First-principles data

formula	symmetry	system	functional	Fe-induced change in net cell magnetic moment (one atom added) [μ_B]
MgZn4Te5	P3m1	interstitial Fe	r2SCAN+rVV10	2